Simulation summary

At the r²SCAN level, strontium replacing silicon (SrSi) in zinc-blende GeSi shows a distance from the Sr atom to its nearest neighbour, Ge (charge +1) of 2.80 Å, a displacement of the Sr atom from the lattice site (charge +1) of 1.26 Å, a distance from the Sr atom to its nearest neighbour, Ge (charge 0) of 2.78 Å, a displacement of the Sr atom from the lattice site (charge 0) of 1.22 Å, a distance from the Sr atom to its nearest neighbour, Ge (charge -1) of 2.80 Å and a displacement of the Sr atom from the lattice site (charge -1) of 1.21 Å.
At the DD-RSH-CAM level, Sr on Ge's site in diamond-cubic Ge in Fd-3m shows a distance from the Sr atom to its nearest neighbour, Ge (charge 0) of 2.81 Å, a displacement of the Sr atom from the lattice site (charge 0) of 1.38 Å, a distance from the Sr atom to its nearest neighbour, Ge (charge -1) of 2.82 Å, a displacement of the Sr atom from the lattice site (charge -1) of 1.35 Å, a distance from the Sr atom to its nearest neighbour, Ge (charge -2) of 2.86 Å and a displacement of the Sr atom from the lattice site (charge -2) of 1.29 Å.